Q: What does DFT-r2SCAN give for tetragonal ordered Cd<sub>0.5</sub>Zn<sub>0.5</sub>O (space group P-4m2, #115)?
A: The modulus of elasticity in shear is 25 GPa and the elastic modulus (E) is 71 GPa.